Computed values

Task: estimate the PET-MAD-S 1.6 (machine-learned potential) result for La2Ag4SnGa [R-3m].
Answer: formation energy from the elements -0.35 eV/atom

Task: estimate the GGA-PBE result for a sheet of Hf3ZrSe7Te (remark: doubtful).
Answer: electron work function 4.98 eV

Task: estimate the r2SCAN meta-GGA result for Sn2Ge3SSe4 [Cm] (+1% equibiaxial strain in (001), other strain components zero).
Answer: mean nearest-neighbour (NN) spacing 2.589 angstrom, shortest Ge–neighbor distance in the first coordination shell 2.427 angstrom and maximum first-shell bond length around germanium 3.473 angstrom

Q: What does GGA-PBE give for Nb2O5 (diniobium pentoxide) [Pmmn] (ε_biax = +0.75% in the (010) plane)?
A: The effective mass of electrons is 0.68 mₑ.
In the lab, Nb2O5 (α) shows an electron mass of 4 m_e (oxygen-deficient, n-type, Seebeck effect).

Q: What does GGA-PBE give for AgAuO [Cmme] (ε_[100] = +2.4%, uniaxial)?
A: The effective mass of electrons is 0.45 mₑ.

Q: What does GGA-PBEsol give for LaPb2TaO6 [R3]?
A: The formation energy from the elements is -2.32 eV/atom.

Task: estimate the optB88-vdW result for BaSnO2 [P4mm].
Answer: minimum optical phonon frequency ω_min at the Γ point (imaginary modes negative) 121.1 cm⁻¹

Task: estimate the GGA-PBEsol result for MoGeSi [I4mm].
Answer: formation energy from the elements -0.40 eV/atom